PBEsol run on rhombohedral ordered Sn0.1Ge0.3Si0.6 (#160), P_Si (site 6 of 6), 1 in 42 (remark: doubtful) finished: ΔE_sub = 0.29 eV
LAK run on K3NO3 (I4cm), Sr substituting for K (6-fold site), 16.7% Sr finished: net magnetic moment of the simulation cell (spin only) = 1 μB, largest on-site spin moment = 0.250 μB
PBEsol run on BaCaHgBi2 (Cmc21) finished: G_VRH = 17.77 GPa, modulus of elasticity (Hill average) = 45.17 GPa, Poisson's ratio (Hill) = 0.271, polycrystalline longitudinal elastic wave velocity v_l = 2.671 km/s, polycrystalline transverse sound velocity = 1.497 km/s, Debye temperature from elastic constants = 154.1 K
DD-RSH-CAM run on InGaAl4As6 (Pm) finished: calculated maximum bandgap in the neighbourhood of the Fermi energy = 1.971 eV, calculated E_LUMO − E_HOMO = 1.971 eV
rev-vdW-DF2 run on SnPtS2Se2 (C2/m), sheet, 1 layer finished: spectral absorptance of the suspended film at a wavelength of 589 nm = 7.270 %, spectral absorptance of the suspended film at a wavelength of 193 nm = 12.64 %
PET-OMat-S+D3(BJ) (machine-learned potential) run on AlGa3Te3Se (Cm) finished: average volume per atom = 28.5 Å³/atom
GAM run on GeS2 (Fdd2), Co substituting for Ge (site 1 of 2), 1 in 12 finished: net magnetic moment of the simulation cell (spin only) = 3 μB, largest on-site spin moment = 1.912 μB
r2SCAN run on kieserite-type H2MnSeO5 (remark: not the ground state) finished: largest on-site spin moment = 4.363 μB
LDA run on monoclinic Cr2ZrS4 (001) (#12), 16.2 Å film finished: workfunction = 4.61 eV
HSE06 run on rhombohedral Ni2Se3 (0001) (#167), 10.4 Å film finished: DOS near E_F (about ±0.4 eV) = 0.487 states/eV per atom
HSE06 run on VCr7 (I4/mmm), (100) surface, 8.0 Å film (remark: doubtful: it includes the strain energy of another functional's geometry) finished: specific surface energy = 3.76 J/m²
HSE06 run on Zr3Rh2PdAl2In (Amm2) finished: bulk elastic modulus = 149 GPa
PET-OMAD-S (machine-learned potential) run on MgCd2SeTe2 (Imm2), Ga substituting for Cd (next to 2 Se and 2 Te), 1 in 10 finished: ΔE_sub = 0.50 eV
r2SCAN run on orthorhombic GaBiO4 (#65), N_O (next to 1 Bi and 2 Ga), 1 in 16 finished: calculated E_LUMO − E_HOMO = 0.000 eV
PET-OMAD-S (machine-learned potential) run on trigonal ordered Mg0.5Cd0.25Hg0.25Te (11-20) (#156), 9.2 Å film finished: specific surface energy = 0.24 J/m²
HSE06+D3 run on monoclinic ordered In0.75Ga0.25Te0.5Se0.5 (#6) finished: a = 7.133 Å, b-axis lattice constant = 4.108 Å, mean NN distance = 2.647 Å, lattice parameter β (conventional cell) = 103.7 degrees
PBEsol run on antiperovskite Y3AlC, N_C, 1 in 8 finished: ΔE_sub = -3.02 eV
r2SCAN run on Na2Ti6O13 (C2/m), neutral O vacancy (site 2 of 7), 42-atom cell finished: average outward breathing displacement of the defect's nearest neighbours = 0.199 Å, greatest distance moved by any host atom = 0.478 Å
PBEsol run on Heusler NbCo2Ga (110), 6.2 Å film finished: DOS near E_F (about ±0.2 eV) = 0.872 states/eV per atom, degree of spin polarisation around E_F = -2.95 %
r2SCAN run on orthorhombic LiFeO3 (100) (#52), 9.5 Å film (remark: not the ground state) finished: largest on-site spin moment = 2.246 μB
r2SCAN+rVV10 run on L12 Mn3Ge, Sn_Mn, 1 in 24 finished: DOS near E_F (about ±0.4 eV) = 0.751 states/eV per atom, degree of spin polarisation around E_F = -23.66 %, largest on-site spin moment = 3.370 μB
HSE06 run on L12 TiAl3, Ga_Al, 1 in 48 (remark: doubtful: it includes the strain energy of another functional's geometry) finished: ΔE_sub = 0.04 eV
PET-OMat-S (machine-learned potential) run on tetragonal Fe2Pt2Ni3 (#139) finished: single-crystal elastic constant C44 = 58.18 GPa, Poisson's ratio (Hill) = 0.349, polycrystalline longitudinal elastic wave velocity v_l = 4.496 km/s, polycrystalline transverse sound velocity = 2.166 km/s, Debye temperature from elastic constants = 311.4 K
r2SCAN run on rhombohedral Fe2Ir3 (10-11) (#166), 6.9 Å film finished: workfunction = 4.90 eV